DFT results

Crystal & System & Theory & Remark & Stretched H–H distance of the dissociating bond in the transition state [Å] & H-F separation at the saddle point for the nascent bond [Å] & Imaginary frequency of the transition state (magnitude, rigid slab) [cm^-1] & Bader charge on the adsorbate in the transition state (net) [e] & ΔZPE‡ (forward) [eV] \\
\hline
step H₂* + F* → HF* + H* on Mo(110) with a preadsorbed F coverage of 10.7 nm⁻² & in-plane cell area 1.12 nm² & rev-vdW-DF2 & the layer has a lower arrangement that the search missed & 1.14 & 1.10 & 311 & -0.53 & -0.06 \\